r²SCAN gives a (131)-oriented surface of V5B6 (Cmmm) a vacuum work function of 4.7 eV.
phonons at Γ and the response to a field (r2SCAN) predicts that W2SbAs3O12 (Pm) (temperature: 900, bands: hse06, carriers: electrons, doping: 19) has a total (electronic + ionic) dielectric constant passed to AMSET of 12.8 and an effective phonon energy for polar optical scattering of 75 meV.
Boltzmann equation in the hybrid HSE06 gives Zn2GeS4 (I-42m) a κC/(κP + κC) at 300 K (phonon BTE, HSE06) of 0.65 %, a ratio of the largest to the smallest principal lattice thermal conductivity at 300 K calculated with the HSE06 hybrid functional of 1.63, a smallest eigenvalue of the HSE06 κl tensor at 300 K of 10.48 W/(m K), a HSE06 average phonon linewidth-to-frequency ratio at 300 K of 1.5 % and an average lattice thermal conductivity at 300 K from the Boltzmann transport equation (HSE06) of 12.66 W/(m K).
an optimally tuned hybrid (PBE-based, with a spin-orbit correction) predicts that Ga2SiTe (I-42d) has a calculated Eg^dir − Eg (optimally tuned hybrid) of 0.17 eV.
r²SCAN gives ZrS2 (P-3m1) a r2SCAN λep at a hole doping of 0.1 h⁺/atom of 0.26, a r2SCAN ωln for hole doping of 0.1 per atom of 13.0 meV, a r2SCAN-based critical temperature for superconductivity in anisotropic theory under p-type doping of 0.1 holes per atom of 0.0 K and a r2SCAN-calculated critical temperature for superconductivity at a hole doping level of 0.1 per atom of 0.0 K.
r2SCAN+rVV10, harmonic predicts that RuTeSe (P213) has a minimum r2SCAN phonon frequency at cell-doubling zone-boundary points (negative if imaginary) of 76 cm^-1, a r2SCAN maximum zone-center phonon frequency without the nonanalytic correction of 258 cm^-1, a min ω_opt(Γ) (r2SCAN, < 0 if imaginary) of 117 cm^-1, a first moment of the normalized r2SCAN phonon density of states of 186 cm^-1, a r2SCAN-calculated energy of zero-point motion of 34.7 meV per atom and an edge wavenumber ratio ν_high/ν_low for the first gap in the r2SCAN lattice vibration spectrum (1 in the absence of a gap) of 1.
Eliashberg theory (on r2SCAN's linear response, with PBEsol's spin-orbit correction) gives NaCl-type PaC a Sommerfeld coefficient γ (r2SCAN, SOC-corrected where applicable) of 5.75 mJ/(mol K²), an anisotropic Eliashberg Tc (r2SCAN, with any spin-orbit correction) of 7.2 K, a λe-ph of 0.63, a r2SCAN-based isotropic Migdal–Eliashberg critical temperature corrected for spin-orbit interaction where applicable of 5.4 K, a r2SCAN Fermi-surface spread of the superconducting gap Δk, including any spin-orbit correction of 82 % and a London magnetic penetration depth of the defect-free crystal (r2SCAN plus any SOC correction) of 46 nm.
Boltzmann equation in the hybrid HSE06 gives CaV2O5 (Pmmn) a HSE06 coherence fraction κC/(κP + κC) at 300 K of 5.74 % and a HSE06 average phonon linewidth-to-frequency ratio at 300 K of 1.8 %.
r²SCAN predicts that BaHg (Pm-3m) has a volume per atom of 36 A^3/atom.
strained cells' levels (r2SCAN, without spin-orbit coupling) gives stannite-type CuZn2InSe4 a CBM deformation potential E_def of 5.4 eV.
r²SCAN gives Ru7B3 (P63mc) a minimum eigenvalue of the electron-phonon resistivity tensor ρe-ph at 300 K of 107.11 μΩ·cm.
r2SCAN+rVV10 gives AgMgInTe3 (Cm) a D_calc of 5.21 g/cm^3, a decomposition energy (negative if stable) of 18 meV per atom and a cohesive energy of 3.07 eV atom⁻¹.